compound & symmetry & system & method & result \\
\hline
CoPdAs & Pnma, No. 62 & (010) surface plane, 5.5 Å slab & PBE & work function 4.65 eV \\
Si₂CGe & P3m1, No. 156 & Bi atom occupying a Ge lattice site, site fraction 1/9 & r²SCAN & lattice constant a 3.478 Å; lattice constant c 5.942 Å; mean distance from the doped site to its 4 nearest neighbours 2.534 Å; change in volume per atom 2.418 % \\